Calculated properties

Ba3Sr3Ca (P6_3/m)
functional: r2SCAN
enthalpy of formation: 0.0 eV atom⁻¹

KBa2LaF8 (I-4m2)
functional: r2SCAN shifted to the HSE06 gap
refractive index extrapolated to infinite wavelength: 1.49
ε_∞: 2.23
refractive index n (λ = 589 nm): 1.50
zero-frequency electronic birefringence Δn(0): 0.001
refractive-index anisotropy at 589 nm: 0.001
Abbe value: 91

CrNi2Si3 (Pmc2_1)
functional: r2SCAN
average QTAIM charge of Cr: 0.39 e
average QTAIM charge of Ni: -0.54 e
average QTAIM charge of Si: 0.23 e

Sr5OS4 (I4)
functional: r2SCAN+rVV10
convex hull distance ΔE_hull: 81 meV atom⁻¹
atomization energy per atom: 5.01 eV atom⁻¹
ρ_calc: 3.82 g/cm³

MgAl2S4 (magnesium thioaluminate) (I-4)
functional: r2SCAN
energy spacing of the two uppermost valence bands: 0.10 eV

Zr3Pd4P4 (Immm)
functional: r2SCAN
maximum ρλ over the transport axes: 40.0 ×10⁻¹⁶ Ω m²

YAg6Ge2 (P4/mmm)
functional: r2SCAN
yttrium 4d density of states at the Fermi energy per eV per yttrium atom: 0.63
silver 4d density of states at the Fermi energy per eV per silver atom: 0.048
germanium 4s density of states at the Fermi energy per eV per germanium atom: 0.059
germanium 4p density of states at the Fermi energy per eV per germanium atom: 0.32

Mg5RhIr2 (Pbam)
functional: r2SCAN
average QTAIM charge of Mg: 1.56 e
average QTAIM charge of Rh: -2.10 e
average QTAIM charge of Ir: -2.84 e